Simulation summary

With r2SCAN, we obtain for the Li-Pt-In compound Li2PtIn (F-43m, No. 216) a TCR at 300 K of 0.36 % per K, a 77 K resistivity of 1.7 uOhm cm, an electrical resistivity ρ at 300 K of a 8 nm wire oriented along the most favourable of the three axes of 23 uOhm cm, a current-weighted MFP at 300 K of 11 nm, a Drude relaxation time at 300 K of 10 fs and an electronic part of the thermal conductivity at 300 K derived from the electrical resistivity via the W–F law of 82 W/mK.